{"compound": "monoclinic Ba12Rh5Ag intermetallic", "space_group": "C2/m, #12", "method": "r²SCAN+rVV10", "volumetric mass density [g/cm3]": 4.92, "E_compound − E_competing phases [meV atom⁻¹]": 40, "cohesive energy [eV per atom]": 3.44, "electronic DOS g(EF) [per eV per atom]": 0.72}
{"compound": "monoclinic Ag2Ge2Sb2Se5S", "space_group": "Pc, #7", "method": "DFT (r2SCAN)", "volumetric mass density [g/cm3]": 5.62}
{"compound": "trigonal LiGaGeSi4As2", "space_group": "P3m1, #156", "method": "r²SCAN+rVV10", "volumetric mass density [g/cm3]": 3.66, "E_compound − E_competing phases [meV atom⁻¹]": 67, "cohesive energy [eV per atom]": 3.97}
{"compound": "rhombohedral zinc platinum telluride ZnPt2Te2", "space_group": "R-3m, #166", "method": "r²SCAN+D4", "volumetric mass density [g/cm3]": 11.21, "electronic DOS g(EF) [per eV per atom]": 0.564}
{"compound": "monoclinic MoO2Cl2", "space_group": "Cc, #9", "method": "DFT (r2SCAN)", "volumetric mass density [g/cm3]": 3.01, "E_compound − E_competing phases [meV atom⁻¹]": -37, "cohesive energy [eV per atom]": 4.41, "measured": "MoO2Cl2 (phase not stated): density = 3.31 g/cm³ (290 K)"}
{"compound": "RePt2", "space_group": "P-3m1", "method": "DFT-LDA", "volumetric mass density [g/cm3]": 21.95, "E_compound − E_competing phases [meV atom⁻¹]": 89, "electronic DOS g(EF) [per eV per atom]": 0.93}
{"compound": "trigonal magnesium cobalt oxide Mg20CoO21", "space_group": "P-3m1, #164", "method": "r²SCAN+U", "volumetric mass density [g/cm3]": 3.74, "E_compound − E_competing phases [meV atom⁻¹]": 1}
{"compound": "tetragonal Ag2BiZn2AlTe2O12", "space_group": "I41/acd, #142", "method": "DFT (r2SCAN)", "volumetric mass density [g/cm3]": 6.74, "E_compound − E_competing phases [meV atom⁻¹]": 54, "cohesive energy [eV per atom]": 4.03}